DFT results

* Cu3In2 (P-3m1), (0001) surface, 21.5 Å film: vdW-DF3-opt1 (remark: doubtful) DOS near EF (about ±0.2 eV) 0.332 states/eV per atom
* ordered Sn₀.₂₅Ge₀.₇₅ (I-42d, #122): r²SCAN+D3(BJ)+SOC DOS near EF (about ±0.2 eV) 0.008 states/eV per atom
* ScGe2 (Cmcm), (001) surface, 7.6 Å film: r²SCAN+SOC DOS near EF (about ±0.2 eV) 0.498 states/eV per atom
* tantalum telluride Ta₅Te₂ (I4/mmm, #139), two-dimensional crystal, thickness of 2 layers: HSE12s DOS near EF (about ±0.2 eV) 0.461 states/eV per atom